DFT results

compound; case; functional; remark; result
substitutional Au on the Mo site in freestanding 2H-MoSe2 monolayer; -; dielectric-dependent range-separated hybrid r2SCAN; -; "equilibrium charge state at midgap 0.00 e; maximum stable defect charge q_max 1 e; lower limit of the stable charge-state range -1 e"
Si0.5Ge0.5(100)-(2×1), with one Cl on each dimer atom, after adsorbing 19.6 O per nm²; removal of one surface atom as SiCl(g), 1.23 nm² cell; rev-vdW-DF2//r2SCAN+rVV10; "not checked against measurements; a rebuilt layer, which a real surface needn't reach; an upper bound; one random arrangement of the alloy"; energy cost of removal at the easiest site found, with any ligands abstracted from the surface 12.24 eV
gaseous SiCpF2; name: (cyclopentadienyl)difluorosilicon; B2GP-PLYP-D3(BJ)//ωB97X-D3(BJ); not checked against measurements; "vertical ionization energy 8.81 eV; adiabatic IP (cation undergoes rearrangement) 6.66 eV; EA (vertical) 1.17 eV; EA (adiabatic, to the rearranged anion) 2.17 eV; VDE of the anion after isomerisation 2.99 eV"
isolated Hf atom on substrate-free 1H-WS2 single layer with a through-thickness S divacancy, one S atom missing from each face at the same lateral site; -; r2SCAN+rVV10; this method missed its lab check; "binding energy at the most stable site, relative to the free atom (positive = bound) 5.87 eV; E_TS − E_free atom for penetration through the sheet -0.61 eV; energy at the most stable site relative to bulk Hf 0.82 eV; E_f of the penetration transition state (μ_Hf = bulk Hf) 6.08 eV; ΔE at the most stable site, relative to an adatom on the defect-free sheet -3.70 eV; energy of the penetration transition state referenced to the adatom on the pristine sheet 1.56 eV"
methylated amorphous SiO2 (a model of SiOCH), with 2.8 Si-CH3 and 1.4 OH per nm², carrying the product of Ru(chd)(CO)3 → Ru(chd)(CO)2* + CO; reaction Ru(chd)(CO)2* + H2 → Ru(chd)(CO)(H2)* + CO, cell footprint 1.45 nm²; ωB97M-V//r2SCAN+rVV10; "not checked against measurements; an approximate top, which may be no true saddle; an unconfirmed saddle; one patch of a glass that a learned potential made; the slab may have a lower form"; "barrier height measured from the adsorbed state 1.31 eV; TS energy relative to separated reactants 1.22 eV"
amorphous Si3N4 with 4.3 NH2 and 4.3 NH per 100 Å² of surface; "Mo(CO)6 adsorbed on a full inhibitor layer of acetylacetone (enol) (bound by Hacac + NH2* → C5H7O2* + NH3; 3.4 per nm²), less one molecule per cell,, cell footprint 1.16 nm²"; r2SCAN+rVV10; "not checked against measurements; one patch of a glass that a learned potential made; the slab has a lower form"; non-dissociative adsorption energy (negative if bound) -0.65 eV
rearranged OH-terminated amorphous InGaZnO4 with 5.2 OH/nm² replaced by Br; reaction OH(surface) + HBr(g) → Br(surface) + H2O(g), simulation cell with a 1.16 nm² cross-section parallel to the surface; (RPA+rSE)@PBEsol//r2SCAN+rVV10; "not checked against measurements; a rebuilt layer, which a real surface needn't reach; one patch of a glass that a learned potential made"; avg. reaction energy, zero to current coverage -0.54 eV
polar orthorhombic (Pca21) ZrO2 with 12.5% Si on the cation sites, the dopants filling adjacent cation planes in turn, normal to the a axis; Zr28Si4O64 cell at its equilibrium lattice parameters; r2SCAN+rVV10; -; "density (ρ) 5.800 g cm⁻³; effective IR-active phonon frequency 292 cm-1"